Relaxed structures from a DFT study of interstitial Zn at the Al core of the 30° Shockley partial in AlSb (F-43m)

They can include metastable forms and reference structures, such as a clean host or a free molecule. Learned potentials proposed many of the starting structures, and made any amorphous part.

The defect in the dipole's cell (Al288Sb288Zn), relaxed in r2SCAN:
577
Lattice="23.3494 -21.4254 1.0394 22.1577 21.4254 -0.9375 0 0 17.4789" pbc="T T T"
Sb 13.611 10.25 -0.4
Al 16.152 11.139 -0.26
Al 31.29 11.139 -0.328
Sb 18.727 6.683 -0.212
Sb 26.306 6.668 -0.182
Al 21.256 7.564 -0.177
Al 28.82 7.555 -0.241
Sb 21.226 10.237 -0.189
Sb 28.786 10.226 -0.241
Al 23.75 11.123 -0.184
Sb 16.176 13.818 -0.229
Al 18.714 14.702 -0.15
Al 26.268 14.687 -0.176
Al 18.798 4.012 -0.141
Al 26.379 3.997 -0.126
Sb 23.751 13.797 -0.142
Sb 18.777 17.379 -0.054
Sb 26.295 17.363 -0.091
Al 23.997 0.433 0.033
Al 16.57 0.456 0.046
Al 21.315 18.279 -0.03
Sb 14.115 -0.489 0.137
Al 29.259 -3.127 0.243
Al 14.138 -3.17 0.301
Sb 34.469 -3.946 0.396
Al 11.681 -6.868 0.504
Al 34.44 -6.657 0.529
Sb 11.709 -4.239 0.511
Sb 9.132 -7.632 0.645
Al 6.639 -3.151 0.776
Zn 37.048 -3.115 0.923
Sb 6.694 -0.458 0.936
Al 4.244 0.484 1.05
Sb 44.891 -0.464 1.178
Al 42.39 0.445 1.247
Sb 4.605 3.141 1.326
Al 7.173 4.011 1.398
Sb 37.315 -0.431 1.471
Sb 7.235 6.69 1.497
Al 37.586 4.085 1.623
Sb 37.621 6.746 1.664
Al 9.787 7.549 1.702
Sb 12.437 3.073 1.826
Sb 35.076 3.267 1.807
Al 32.584 7.618 1.805
Sb 32.565 10.279 1.833
Al 12.347 11.17 1.764
Sb 14.908 6.682 1.868
Sb 30.092 6.677 1.934
Sb 17.427 10.246 1.937
Sb 10.433 -0.67 2
Sb 32.829 -0.468 2.047
Al 14.965 4.006 1.951
Al 30.154 4.002 1.99
Sb 22.523 6.671 2.015
Al 17.445 7.57 1.959
Al 25.043 7.556 2.004
Sb 25.009 10.229 1.996
Al 19.959 11.131 1.994
Al 27.527 11.113 1.952
Sb 19.974 13.807 2.036
Sb 27.517 13.785 1.99
Sb 20.073 3.113 2.066
Sb 27.649 3.106 2.061
Al 22.594 3.999 2.077
Al 22.501 14.697 2.053
Sb 22.555 17.374 2.147
Al 25.077 18.28 2.121
Sb 25.298 -0.461 2.213
Al 20.235 0.446 2.24
Al 27.807 0.436 2.169
Sb 17.728 -0.451 2.291
Al 12.817 0.448 2.254
Sb 20.395 -18.298 2.406
Al 22.915 -17.392 2.366
Sb 22.989 -14.716 2.447
Al 22.988 -6.689 2.449
Sb 22.924 -4.016 2.374
Al 17.874 -3.123 2.404
Al 25.445 -3.131 2.377
Al 17.974 -13.802 2.512
Al 25.517 -13.825 2.456
Sb 17.975 -11.132 2.538
Sb 25.544 -11.147 2.485
Al 28.076 -10.262 2.53
Al 20.492 -10.247 2.488
Sb 20.468 -7.575 2.468
Sb 28.071 -7.582 2.498
Sb 15.374 -4.032 2.501
Sb 30.558 -4.011 2.471
Al 33.102 -3.125 2.512
Al 15.417 -6.707 2.553
Al 30.607 -6.692 2.576
Al 10.396 -3.284 2.623
Sb 33.165 -11.18 2.688
Al 12.932 -10.288 2.679
Sb 12.918 -7.626 2.714
Sb 35.731 -7.562 2.747
Al 35.141 0.753 2.679
Al 7.869 -6.757 2.844
Sb 7.882 -4.093 2.909
Al 38.277 -6.676 2.994
Al 8.158 0.457 3.006
Sb 38.319 -4.009 3.063
Al 40.866 -3.163 3.192
Sb 3.077 -0.462 3.244
Al 0.584 0.456 3.309
Sb 41.162 -0.485 3.423
Al 38.699 0.456 3.634
Sb 8.498 3.082 3.566
Sb 38.81 3.145 3.78
Al 11.075 3.911 3.944
Sb 11.072 6.615 3.917
Al 36.367 7.614 3.868
Al 33.873 4.186 4.003
Sb 33.828 6.823 3.997
Al 13.608 7.551 4.031
Sb 13.613 10.244 3.974
Al 31.305 11.139 4.037
Al 28.829 7.565 4.123
Sb 28.794 10.237 4.125
Al 16.153 11.134 4.114
Sb 16.176 13.814 4.146
Sb 16.252 3.112 4.177
Sb 31.434 3.106 4.155
Al 18.787 4.001 4.232
Al 26.383 3.998 4.24
Sb 18.721 6.675 4.159
Sb 26.316 6.671 4.184
Al 21.251 7.561 4.193
Sb 21.227 10.236 4.179
Al 23.752 11.126 4.185
Sb 23.763 13.803 4.225
Al 18.713 14.698 4.228
Al 26.283 14.696 4.192
Al 31.563 0.415 4.296
Sb 23.872 3.107 4.269
Sb 18.779 17.375 4.332
Sb 26.337 17.376 4.275
Sb 21.533 -0.455 4.413
Sb 29.053 -0.462 4.378
Al 16.403 0.449 4.443
Al 24.037 0.438 4.389
Al 21.31 18.277 4.351
Sb 24.161 -18.291 4.546
Al 21.657 -3.126 4.55
Al 19.16 -17.384 4.612
Al 26.697 -17.386 4.558
Sb 26.778 -14.71 4.644
Al 21.735 -13.817 4.641
Sb 24.258 -7.578 4.643
Sb 19.147 -4.019 4.585
Sb 26.728 -4.022 4.584
Al 29.256 -3.127 4.622
Sb 13.874 -0.47 4.564
Sb 19.217 -14.708 4.682
Al 29.317 -13.825 4.711
Sb 21.75 -11.14 4.67
Sb 29.357 -11.142 4.729
Al 16.718 -10.253 4.735
Al 24.274 -10.253 4.666
Sb 16.695 -7.584 4.722
Al 19.206 -6.691 4.655
Al 26.787 -6.696 4.669
Al 14.095 -3.14 4.675
Sb 14.212 -11.156 4.832
Al 31.899 -10.253 4.847
Sb 31.917 -7.558 4.786
Sb 34.497 -3.914 4.772
Al 11.622 -6.696 4.881
Al 34.456 -6.62 4.887
Sb 11.587 -3.999 4.895
Sb 9.126 -7.619 5.013
Al 6.704 -3.157 5.141
Sb 6.971 -0.474 5.247
Al 37.094 -3.122 5.256
Al 35.127 0.726 5.29
Al 4.44 0.454 5.383
Sb 44.828 -0.466 5.576
Al 42.332 0.447 5.657
Sb 4.635 3.126 5.685
Al 7.191 4.003 5.747
Sb 37.423 -0.488 5.774
Sb 7.246 6.685 5.854
Al 37.605 4.101 5.983
Sb 37.626 6.759 6.039
Sb 35.114 3.252 6.14
Al 9.793 7.549 6.064
Al 12.344 11.173 6.131
Sb 12.396 3.047 6.219
Sb 14.897 6.662 6.244
Al 32.576 7.633 6.207
Sb 32.561 10.289 6.216
Al 14.943 3.979 6.331
Al 30.148 4.001 6.327
Sb 30.087 6.679 6.299
Al 17.437 7.555 6.33
Sb 17.426 10.233 6.306
Al 27.526 11.11 6.321
Sb 20.078 3.113 6.431
Sb 27.644 3.105 6.427
Al 22.599 3.999 6.443
Sb 22.525 6.671 6.381
Al 25.045 7.555 6.368
Sb 25.009 10.227 6.364
Al 19.96 11.122 6.364
Sb 19.981 13.798 6.403
Sb 27.513 13.78 6.364
Al 22.508 14.695 6.42
Sb 32.959 -0.407 6.453
Sb 22.57 17.371 6.511
Al 25.091 18.284 6.479
Sb 17.755 -0.457 6.591
Sb 25.281 -0.462 6.595
Al 20.254 0.445 6.57
Al 27.786 0.433 6.553
Al 22.909 -17.39 6.742
Sb 22.922 -4.016 6.749
Al 25.443 -3.132 6.749
Sb 20.386 -18.297 6.784
Sb 22.986 -14.713 6.819
Al 25.512 -13.815 6.828
Sb 20.466 -7.573 6.844
Al 22.987 -6.689 6.823
Sb 15.375 -4.038 6.841
Sb 30.59 -3.991 6.836
Al 17.875 -3.128 6.757
Al 12.662 0.428 6.807
Al 17.979 -13.797 6.883
Sb 17.977 -11.128 6.914
Sb 25.546 -11.138 6.854
Al 28.08 -10.252 6.903
Al 20.494 -10.246 6.861
Sb 28.081 -7.572 6.868
Al 15.422 -6.711 6.908
Al 30.618 -6.675 6.944
Al 33.128 -3.06 6.878
Al 12.932 -10.291 7.015
Sb 12.921 -7.63 7.009
Sb 33.166 -11.18 7.056
Sb 35.714 -7.555 7.115
Al 7.864 -6.768 7.223
Al 10.37 -3.28 7.198
Sb 7.861 -4.107 7.316
Al 38.264 -6.7 7.367
Sb 38.309 -4.019 7.483
Sb 3.123 -0.455 7.54
Al 40.869 -3.139 7.564
Al 0.623 0.456 7.633
Al 7.998 0.485 7.561
Sb 10.366 -0.663 7.814
Sb 41.06 -0.46 7.836
Al 38.557 0.471 8.006
Sb 8.459 3.113 7.957
Sb 38.785 3.148 8.153
Al 36.359 7.624 8.24
Al 11.052 3.927 8.326
Sb 11.063 6.626 8.29
Sb 13.61 10.249 8.341
Al 33.859 4.07 8.35
Sb 33.848 6.739 8.357
Al 13.603 7.556 8.4
Al 31.29 11.14 8.412
Sb 16.274 3.111 8.544
Sb 31.387 3.134 8.522
Sb 18.729 6.68 8.527
Al 28.82 7.556 8.491
Sb 28.786 10.227 8.494
Al 16.154 11.128 8.48
Sb 16.182 13.809 8.512
Al 31.596 0.47 8.591
Sb 23.866 3.105 8.639
Al 18.798 4.009 8.597
Al 26.38 3.995 8.608
Sb 26.306 6.667 8.554
Al 21.258 7.562 8.562
Sb 21.229 10.235 8.551
Al 23.753 11.121 8.555
Sb 23.755 13.796 8.597
Al 18.721 14.696 8.59
Al 26.271 14.687 8.563
Sb 26.299 17.362 8.649
Sb 29.091 -0.454 8.728
Sb 18.79 17.373 8.69
Al 21.327 18.28 8.713
Sb 21.485 -0.454 8.789
Al 23.997 0.433 8.76
Al 16.57 0.455 8.786
Sb 24.173 -18.291 8.909
Al 26.709 -17.389 8.915
Sb 26.738 -4.016 8.95
Al 21.64 -3.124 8.918
Sb 14.115 -0.489 8.877
Al 19.145 -17.394 8.989
Sb 26.782 -14.713 9.005
Al 21.73 -13.821 9.013
Sb 21.752 -11.144 9.04
Al 24.276 -10.254 9.037
Sb 24.262 -7.578 9.012
Al 19.192 -6.688 9.026
Al 26.791 -6.692 9.037
Sb 19.127 -4.014 8.956
Al 14.138 -3.17 9.041
Al 29.268 -3.12 8.983
Sb 19.211 -14.715 9.055
Al 29.324 -13.836 9.074
Sb 29.358 -11.15 9.096
Al 16.705 -10.252 9.106
Sb 16.677 -7.58 9.096
Sb 14.187 -11.133 9.204
Al 31.898 -10.257 9.217
Sb 31.911 -7.561 9.158
Al 11.681 -6.868 9.243
Sb 34.463 -3.912 9.154
Al 34.445 -6.617 9.264
Sb 11.708 -4.238 9.251
Sb 9.132 -7.631 9.385
Al 6.642 -3.152 9.516
Al 37.026 -3.075 9.659
Sb 6.696 -0.459 9.677
Al 4.247 0.484 9.792
Sb 44.888 -0.463 9.921
Al 42.385 0.442 9.996
Sb 37.199 -0.417 10.142
Sb 4.607 3.141 10.066
Al 7.174 4.011 10.138
Sb 7.236 6.691 10.237
Al 37.578 4.079 10.369
Sb 37.617 6.741 10.404
Al 9.787 7.548 10.442
Sb 35.067 3.267 10.545
Al 32.58 7.623 10.546
Al 12.343 11.172 10.502
Sb 12.437 3.073 10.566
Sb 14.909 6.68 10.607
Sb 32.563 10.283 10.574
Sb 10.434 -0.671 10.74
Al 14.966 4.004 10.691
Al 30.144 4.015 10.721
Sb 30.086 6.688 10.668
Al 17.447 7.565 10.698
Al 25.045 7.555 10.742
Sb 17.43 10.24 10.676
Sb 25.01 10.227 10.736
Al 19.962 11.127 10.733
Al 27.528 11.112 10.69
Sb 27.519 13.784 10.73
Sb 32.737 -0.455 10.827
Sb 20.073 3.112 10.805
Sb 27.644 3.107 10.797
Al 22.596 3.997 10.815
Sb 22.524 6.669 10.754
Sb 19.978 13.803 10.776
Al 22.504 14.695 10.793
Sb 25.284 -0.462 10.943
Al 27.789 0.435 10.894
Sb 22.56 17.371 10.888
Al 25.082 18.279 10.861
Sb 17.73 -0.451 11.03
Al 12.819 0.447 10.994
Al 20.237 0.445 10.977
Sb 20.396 -18.301 11.149
Al 22.916 -17.393 11.108
Sb 22.92 -4.018 11.11
Al 17.874 -3.123 11.143
Al 25.439 -3.132 11.11
Sb 22.988 -14.717 11.187
Al 25.516 -13.826 11.196
Sb 25.543 -11.148 11.224
Al 20.49 -10.25 11.227
Sb 20.466 -7.577 11.206
Sb 28.069 -7.584 11.238
Al 22.985 -6.691 11.187
Sb 15.374 -4.031 11.241
Sb 30.56 -4.012 11.211
Al 17.97 -13.806 11.253
Sb 17.973 -11.135 11.277
Al 28.076 -10.262 11.27
Al 15.417 -6.706 11.293
Al 30.603 -6.69 11.317
Al 33.088 -3.08 11.27
Al 35.048 0.724 11.327
Sb 33.164 -11.181 11.429
Al 12.931 -10.285 11.421
Al 10.397 -3.285 11.363
Sb 12.917 -7.623 11.454
Sb 35.714 -7.556 11.484
Al 7.87 -6.757 11.585
Sb 7.884 -4.093 11.65
Al 38.266 -6.704 11.728
Al 8.16 0.456 11.746
Sb 38.318 -4.025 11.818
Al 40.882 -3.15 11.924
Sb 3.077 -0.463 11.983
Al 0.584 0.455 12.051
Sb 41.126 -0.477 12.164
Al 38.622 0.39 12.303
Sb 8.498 3.082 12.306
Sb 38.793 3.095 12.507
Al 36.362 7.612 12.607
Al 11.075 3.911 12.684
Al 33.863 4.179 12.742
Sb 11.072 6.614 12.656
Sb 33.824 6.818 12.736
Sb 13.611 10.244 12.71
Al 13.608 7.551 12.768
Al 16.152 11.132 12.848
Al 31.305 11.139 12.78
Sb 16.253 3.112 12.917
Sb 31.409 3.13 12.892
Sb 18.722 6.674 12.899
Sb 26.315 6.671 12.924
Al 21.252 7.559 12.933
Al 28.827 7.569 12.862
Sb 21.228 10.235 12.92
Sb 28.793 10.24 12.866
Al 23.753 11.124 12.925
Sb 16.173 13.811 12.883
Al 26.284 14.694 12.932
Al 31.463 0.442 12.989
Sb 23.87 3.107 13.009
Al 18.789 4 12.972
Al 26.38 3.997 12.978
Sb 23.764 13.801 12.966
Al 18.711 14.696 12.962
Sb 26.339 17.375 13.016
Sb 28.985 -0.466 13.122
Al 24.034 0.437 13.127
Sb 18.771 17.371 13.069
Al 21.304 18.275 13.085
Sb 21.532 -0.456 13.152
Al 16.406 0.449 13.183
Sb 24.162 -18.292 13.286
Al 19.138 -17.405 13.35
Al 26.698 -17.387 13.298
Sb 19.146 -4.02 13.324
Sb 26.713 -4.028 13.318
Al 21.656 -3.127 13.288
Al 29.234 -3.128 13.35
Sb 13.877 -0.47 13.304
Sb 19.207 -14.724 13.421
Sb 26.777 -14.712 13.384
Al 21.726 -13.826 13.38
Sb 21.744 -11.149 13.409
Al 24.269 -10.26 13.404
Sb 24.251 -7.584 13.381
Al 19.205 -6.692 13.394
Al 26.78 -6.702 13.407
Al 14.096 -3.14 13.415
Al 29.317 -13.826 13.451
Sb 29.356 -11.143 13.468
Al 16.716 -10.255 13.474
Sb 16.694 -7.586 13.462
Sb 31.914 -7.56 13.526
Sb 34.479 -3.906 13.523
Sb 14.21 -11.159 13.572
Al 31.897 -10.255 13.588
Al 11.622 -6.695 13.622
Al 34.449 -6.614 13.635
Sb 11.588 -3.998 13.636
Sb 9.127 -7.618 13.755
Al 6.705 -3.158 13.881
Al 35.081 0.715 13.936
Al 37.073 -3.128 14.026
Sb 6.971 -0.474 13.986
Al 4.441 0.452 14.122
Sb 44.816 -0.467 14.31
Al 42.318 0.444 14.394
Sb 4.635 3.125 14.425
Sb 37.368 -0.489 14.526
Al 7.191 4.001 14.487
Sb 7.245 6.683 14.593
Al 37.594 4.079 14.704
Sb 37.621 6.741 14.771
Al 9.793 7.547 14.804
Sb 35.103 3.221 14.87
Al 32.577 7.628 14.948
Al 12.343 11.173 14.868
Sb 12.396 3.047 14.959
Sb 14.896 6.663 14.982
Sb 30.083 6.688 15.042
Sb 17.423 10.237 15.045
Sb 32.562 10.286 14.957
Sb 32.892 -0.405 15.141
Al 14.943 3.98 15.07
Al 30.137 4.015 15.067
Sb 22.525 6.67 15.123
Al 17.436 7.559 15.069
Al 25.046 7.554 15.11
Sb 25.009 10.226 15.105
Al 19.958 11.125 15.102
Al 27.526 11.109 15.063
Sb 19.977 13.801 15.142
Sb 27.512 13.779 15.106
Sb 20.079 3.113 15.172
Sb 27.637 3.108 15.17
Al 22.599 3.998 15.185
Al 22.504 14.695 15.158
Sb 22.563 17.372 15.248
Al 25.086 18.284 15.216
Sb 17.757 -0.457 15.332
Sb 25.265 -0.464 15.343
Al 20.257 0.445 15.313
Al 27.762 0.436 15.305
Sb 20.381 -18.3 15.52
Al 22.904 -17.392 15.48
Sb 22.918 -4.019 15.489
Al 17.876 -3.128 15.498
Al 25.438 -3.134 15.488
Al 12.662 0.429 15.546
Sb 22.982 -14.716 15.558
Al 17.972 -13.805 15.619
Al 25.508 -13.819 15.567
Sb 25.541 -11.143 15.593
Al 20.49 -10.25 15.6
Al 28.075 -10.258 15.641
Sb 20.464 -7.577 15.583
Sb 28.072 -7.579 15.606
Al 15.423 -6.712 15.647
Al 22.984 -6.693 15.562
Sb 15.376 -4.038 15.581
Sb 30.554 -4 15.562
Al 33.088 -3.082 15.632
Sb 17.973 -11.135 15.652
Sb 12.921 -7.631 15.748
Al 30.607 -6.683 15.681
Sb 33.165 -11.183 15.795
Al 12.932 -10.292 15.755
Sb 35.719 -7.559 15.85
Al 10.37 -3.28 15.938
Al 7.864 -6.768 15.964
Al 38.267 -6.679 16.098
Sb 7.861 -4.107 16.056
Sb 38.283 -4.018 16.233
Al 40.834 -3.156 16.295
Sb 3.119 -0.456 16.276
Al 7.998 0.485 16.301
Al 0.619 0.454 16.366
Sb 10.366 -0.662 16.553
Sb 41.057 -0.472 16.572
Al 38.566 0.48 16.741
Sb 8.459 3.113 16.697
Sb 38.785 3.155 16.882
Sb 11.063 6.626 17.029
Al 36.361 7.617 16.974
Al 11.052 3.927 17.066
Al 33.863 4.054 17.082
Sb 33.851 6.726 17.095
Al 13.603 7.557 17.138
Al 31.577 0.475 17.318
Sb 16.273 3.113 17.283
Sb 31.385 3.137 17.256
Al 35.005 -0.95 17.367
Sb 23.866 3.104 17.383
Sb 21.486 -0.454 17.535
Sb 29.083 -0.459 17.473
Sb 24.169 -18.294 17.645
Al 19.145 -17.39 17.724
Al 26.706 -17.392 17.653
Sb 26.779 -14.716 17.744
Sb 19.129 -4.015 17.697
Sb 26.731 -4.019 17.691
Al 21.642 -3.125 17.66
Sb 19.211 -14.712 17.792
Al 21.729 -13.82 17.752
Al 29.32 -13.841 17.813
Sb 29.351 -11.158 17.835
Sb 21.751 -11.144 17.779
Al 16.705 -10.255 17.844
Al 24.275 -10.255 17.776
Sb 16.677 -7.582 17.835
Sb 24.261 -7.579 17.752
Al 19.192 -6.689 17.766
Al 26.789 -6.695 17.777
Sb 14.188 -11.138 17.941
Sb 31.899 -7.575 17.893
Al 31.89 -10.267 17.955
